crystal & case & method & remark & ¹⁷O quadrupole coupling constant (C_Q) [MHz] & quadrupolar asymmetry parameter ηQ \\
\hline
amorphous phase of InGaZnO4 (3 K/ps quench) & O atom (bonded to 1 In, 1 Ga and 1 Zn; 2.73 Å from the defect) at an O vacancy (charge 0; the missing O was bonded to 1 In, 1 Ga and 2 Zn; nearest metals Ga at 1.5 Å, Zn at 1.5 Å, In at 2.2 Å, Zn at 2.5 Å and Zn at 3.6 Å) & r²SCAN & such values missed their lab check; a learned potential made the glass & 5.87 & 0.44 \\